DD-r2SCAN + one-dimensional multiphonon theory with HSE06 coupling gives a carbon-on-lanthanum substitution (CLa) in hexagonal La2O3 [P-3m1] (overall spin moment 0 μB when the defect charge is +1, 1 μB when it is 0) (remark: one charge is never the lowest (negative U); from an extrapolated curve; near or past the s-wave limit, so it only shows fast capture; such values missed their lab check badly, and real capture can be far faster) a direct multiphonon capture cross-section at 300 K (electron capture at charge +1) of 1e-13 cm².